| Compound | Space group | Case | Theory | Result |
|---|---|---|---|---|
| YHfSb | - | (100) slab, roughly 8 angstroms thick, using the ordered phase's crystallographic axes, outermost yttrium atoms replaced by lutetium | DFT-PBEsol | avg. NN distance r$_{NN}$ 3.011 Å; thickness between the outermost atoms 6.660 Å; separation between a replacement atom and the closest atom in the rest of the thin film 3.053 Å |
| SrRhNiGa$_2$ | I-4m2 | (100) surface, 4.1 Å thick layer | DFT-r2SCAN | avg. NN distance r$_{NN}$ 2.539 Å; slab thickness d between the centres of the outermost atoms 2.599 Å; shortest interatomic distance 2.415 Å |
| CaCoSi | P4/nmm | (100) surface, 9.7 Å film | DFT-r2SCAN | avg. NN distance r$_{NN}$ 2.423 Å; slab thickness d between the centres of the outermost atoms 8.354 Å; shortest interatomic distance 2.180 Å |
| eta-AuSn4 | Ccce | (010) surface, 11.7 Å film | DFT-r2SCAN | avg. NN distance r$_{NN}$ 2.852 Å; slab thickness d between the centres of the outermost atoms 8.821 Å; shortest interatomic distance 2.808 Å |
| L12 VRh$_3$ | - | (111) surface, 8.7 Å thick layer | DFT-r2SCAN | avg. NN distance r$_{NN}$ 2.497 Å; slab thickness d between the centres of the outermost atoms 6.476 Å; shortest interatomic distance 2.482 Å |
| La$_2$AuGe | - | (110) slab, roughly 10 angstroms thick, using the ordered phase's crystallographic axes, outermost lanthanum atoms replaced by yttrium | DFT-PBEsol | avg. NN distance r$_{NN}$ 2.997 Å; thickness between the outermost atoms 7.616 Å; separation between a replacement atom and the closest atom in the rest of the thin film 2.852 Å |
| HfZrN$_2$O | I4mm | (100) surface, 4.0 Å thick layer | DFT-HSE06 | avg. NN distance r$_{NN}$ 1.976 Å; slab thickness d between the centres of the outermost atoms 2.018 Å; shortest interatomic distance 1.949 Å |
| CaRu$_4$Sn$_6$ | I-42m | (001) surface, 9.8 Å thick layer | DFT-r2SCAN | avg. NN distance r$_{NN}$ 2.669 Å; slab thickness d between the centres of the outermost atoms 8.864 Å; shortest interatomic distance 2.593 Å |
| Ru$_3$CuAl$_8$ | Immm | (010) surface, 4.2 Å thick layer | DFT-r2SCAN | avg. NN distance r$_{NN}$ 2.572 Å; slab thickness d between the centres of the outermost atoms 2.747 Å; shortest interatomic distance 2.560 Å |
| CsBi$_2$F$_7$ | Cmmm | (100) surface, 3.6 Å thick layer | DFT-HSE06 | avg. NN distance r$_{NN}$ 2.271 Å; slab thickness d between the centres of the outermost atoms 2.828 Å; shortest interatomic distance 2.062 Å |
| tetragonal YNbO$_4$ | - | (001) surface, 10.9 Å thick layer | DFT-HSE06 | avg. NN distance r$_{NN}$ 1.922 Å; slab thickness d between the centres of the outermost atoms 10.06 Å; shortest interatomic distance 1.817 Å |
| Ni3Sb2As2 | P21/c | (010) surface, 15.9 Å film | DFT-r2SCAN | avg. NN distance r$_{NN}$ 2.378 Å; slab thickness d between the centres of the outermost atoms 14.69 Å; shortest interatomic distance 2.267 Å |
| Tl$_2$MnCl$_2$Br$_4$ | I4/mmm | (101) surface, 22.8 Å thick layer | DFT-HSE06 | avg. NN distance r$_{NN}$ 2.597 Å; slab thickness d between the centres of the outermost atoms 20.70 Å; shortest interatomic distance 2.251 Å |
| TiW$_2$NbO$_8$ | Cmm2 | (010) surface, 10.3 Å thick layer | DFT-r2SCAN | avg. NN distance r$_{NN}$ 1.924 Å; slab thickness d between the centres of the outermost atoms 9.607 Å; shortest interatomic distance 1.825 Å |
| ZrCuSn | P-6m2 | (11-20) surface, 8.8 Å thick layer | DFT-r2SCAN | avg. NN distance r$_{NN}$ 2.684 Å; slab thickness d between the centres of the outermost atoms 7.111 Å; shortest interatomic distance 2.537 Å |
| CsAlTe$_2$ | C2/c | (001) surface, 11.9 Å thick layer | DFT-HSE06 | avg. NN distance r$_{NN}$ 2.903 Å; slab thickness d between the centres of the outermost atoms 10.78 Å; shortest interatomic distance 2.438 Å |
| BaZnO$_2$ | Pna2$_1$ | (010) surface, 3.7 Å thick layer | DFT-HSE06 | avg. NN distance r$_{NN}$ 2.008 Å; slab thickness d between the centres of the outermost atoms 2.435 Å; shortest interatomic distance 1.869 Å |
| CuAsO$_4$ | I4$_1$md | (100) surface, 9.5 Å thick layer | DFT-r2SCAN | avg. NN distance r$_{NN}$ 1.811 Å; slab thickness d between the centres of the outermost atoms 8.833 Å; shortest interatomic distance 1.734 Å |
| α-Sr$_2$VO$_4$ | - | (001) surface, 12.6 Å thick layer | DFT-r2SCAN | avg. NN distance r$_{NN}$ 2.115 Å; slab thickness d between the centres of the outermost atoms 10.31 Å; shortest interatomic distance 1.901 Å |
| TiTaMoRh | F-43m | (110) surface, 11.1 Å film | DFT-r2SCAN | avg. NN distance r$_{NN}$ 2.662 Å; slab thickness d between the centres of the outermost atoms 8.836 Å; shortest interatomic distance 2.616 Å |
| MnAg3Se4 | I-42m | (100) surface, 5.8 Å film | DFT-r2SCAN | avg. NN distance r$_{NN}$ 2.412 Å; slab thickness d between the centres of the outermost atoms 6.356 Å; shortest interatomic distance 2.307 Å |
| Fe2CoNi2 | R-3m | (10-11) surface, 8.6 Å film | DFT-r2SCAN | avg. NN distance r$_{NN}$ 2.388 Å; slab thickness d between the centres of the outermost atoms 7.267 Å; shortest interatomic distance 2.357 Å |
| FeCo$_5$ | P4/mmm | (110) surface, 3.5 Å thick layer | DFT-PBEsol | avg. NN distance r$_{NN}$ 2.338 Å; slab thickness d between the centres of the outermost atoms 1.906 Å; shortest interatomic distance 2.301 Å |
| DyAgSi | P-62m | (10-10) surface, 6.0 Å thick layer | DFT-PBEsol | avg. NN distance r$_{NN}$ 2.712 Å; slab thickness d between the centres of the outermost atoms 4.963 Å; shortest interatomic distance 2.615 Å |